First-principles data

When Ta4RuCo7 (P2/m) (+2.4% biaxial strain in the (001) plane) is calculated with SevenNet-0 (machine-learned potential), the energy relative to the unstrained structure is 8.292 meV per atom and the mean biaxial stress (tension positive) is 4.168 GPa.
When hexagonal silica (SiO2) (P6322, No. 182) (ε_[0001] = -1.6%, uniaxial) is calculated with PET-OMat-S (machine-learned potential), the energy relative to the unstrained structure is 2.695 meV per atom and the uniaxial stress (+ tensile, − compressive) is -3.346 GPa.
When WO3 (P4/nmm) (+2.25% shear strain between [100] and [001]) is calculated with LDA, the energy relative to the unstrained structure is 1.361 meV per atom and the τ is 1.427 GPa.
We ran PET-MAD-S 1.6 (machine-learned potential) on monoclinic SbGa3Se4Te2 (Cm, No. 8) (ε_[100] = +1.6%, uniaxial) and found that its energy relative to the unstrained structure is 1.008 meV per atom and its uniaxial stress (+ tensile, − compressive) is 0.650 GPa.
When Ca2ZnNSb (P21/m) (-1% biaxial strain in the (100) plane) is calculated with r²SCAN, the energy relative to the unstrained structure is 1.661 meV per atom and the mean biaxial stress (tension positive) is -1.163 GPa.
When tetragonal barium manganese arsenide (BaMn2As2) (I4/mmm, No. 139) (biaxially strained by +2% in the (100) plane) is calculated with MACE-MPA-0 (machine-learned potential), the energy relative to the unstrained structure is 6.024 meV per atom and the mean biaxial stress (tension positive) is 2.215 GPa.
When monoclinic Ga4Al2P3As3 (Pm, No. 6) (ε_[100] = +3.6%, uniaxial) is calculated with PET-OMat-S (machine-learned potential), the energy relative to the unstrained structure is 9.863 meV per atom and the uniaxial stress (+ tensile, − compressive) is 3.933 GPa.
We ran spline MEAM (force field) on bcc molybdenum (biaxially strained by -1.5% in the (111) plane) and found that its energy relative to the unstrained structure is 8.505 meV per atom and its mean biaxial stress (tension positive) is -5.798 GPa.
We ran GFN1-xTB (tight binding) on rhombohedral In3Al2P5 (R3m, No. 160) (biaxially strained by -2% in the (11-20) plane) and found that its energy relative to the unstrained structure is 7.348 meV per atom and its mean biaxial stress (tension positive) is -2.430 GPa.
When monoclinic Ge4SeTe3 (Cm, No. 8) (biaxially strained by -3.6% in the (001) plane) is calculated with SG4, the energy relative to the unstrained structure is 14.37 meV per atom and the mean biaxial stress (tension positive) is -2.910 GPa.
When tetragonal Ir8Ni (I4/mmm, No. 139) (biaxially strained by +1% in the (110) plane) is calculated with GFN1-xTB (tight binding), the energy relative to the unstrained structure is 2.159 meV per atom and the mean biaxial stress (tension positive) is 2.109 GPa.
We ran r²SCAN on rhombohedral Cs3K2AgSb2 (R-3m, No. 166) (biaxially strained by -2.4% in the (10-10) plane) and found that its energy relative to the unstrained structure is 5.960 meV per atom and its mean biaxial stress (tension positive) is -0.941 GPa.
When tetragonal Ba2TaO4 (I4/mmm, No. 139) (ε_[001] = -1.6%, uniaxial) is calculated with MACE-MPA-0 (machine-learned potential), the energy relative to the unstrained structure is 1.252 meV per atom and the uniaxial stress (+ tensile, − compressive) is -1.517 GPa.
We ran SevenNet-0 (machine-learned potential) on orthorhombic PbSi5 (Fmm2, No. 42) (under uniaxial strain of -3% in the [100] direction, other dimensions fixed) and found that its energy relative to the unstrained structure is 7.451 meV per atom and its uniaxial stress (+ tensile, − compressive) is -3.134 GPa.
We ran r²SCAN on tetragonal magnesium fluoride (-3% biaxial (001) strain at constant perpendicular cell length) and found that its energy relative to the unstrained structure is 18.00 meV per atom and its mean biaxial stress (tension positive) is -8.757 GPa.
When hexagonal EuPd5 (P6/mmm, No. 191) (biaxially strained by -0.5% in the (0001) plane) is calculated with PET-OMat-S (machine-learned potential), the energy relative to the unstrained structure is 0.558 meV per atom and the mean biaxial stress (tension positive) is -0.959 GPa.